DFT results

180° domain wall on the (11-20) plane in wurtzite CuBr, inversion domain boundary running along the armchair direction
functional: HSE06 on r²SCAN+rVV10 geometries
remark: not checked against measurements; the functionals may have ended in unlike forms of the wall; a lower form on the path isn't counted
domain wall formation energy (DWE): 144.2 mJ/m²